First-principles data

the Pt-Pd-Ni compound Pt$_{3}$Pd$_{2}$Ni$_{2}$ (R3m) was studied in PW91, where its theoretical bandgap equals 0.00 eV.
Within PBE+D3(BJ), W$_{3}$MoSe$_{6}$Te$_{2}$ (Pmm2) (+3.6% [010]/[001] shear strain) is found to have a conduction-band effective mass of 0.67 mₑ.
magnesium cadmium selenide (MgCd$_{4}$Se$_{5}$) (I$\bar{4}$m2) (-1% [110] uniaxial strain) was studied in vdW-DF-cx, where its volume equals 28.4 A^3/atom.
cesium iron zinc oxide (Cs$_{2}$Fe$_{4}$Zn$_{2}$O$_{7}$) (P4$_{2}$/mnm) was studied in PBE+U, where its unit-cell parameter a equals 11.07 angstrom and its c-axis lattice parameter equals 3.670 angstrom.
the Mn-Co-Ga compound MnCoGa$_{2}$ (Fm$\bar{3}$m) was studied in rSCAN, where its near-Fermi-level density of states (DOS, window half-width ≈ 0.2 eV) equals 0.367 states/eV per atom, its Fermi-surface average of v$_{F}$ equals 5.725 10⁵ m/s, its spin polarization near the Fermi level equals -11.35 % and its largest atomic spin magnetic moment equals 3.373 μB.
Within r2SCAN, Ni$_{2}$Te$_{2}$O$_{9}$ (Fdd2) is found to have a largest atomic spin magnetic moment of 1.300 μB.
monoclinic Pt3TeSSe4 (Cm) was studied in vdW-DF-cx, where its near-Fermi-level density of states (DOS, window half-width ≈ 0.2 eV) equals 0.262 states/eV per atom.
Ag$_{2}$SeBr$_{6}$ (Fm$\bar{3}$m) was studied in HSEsol, where its theoretical bandgap equals 2.10 eV.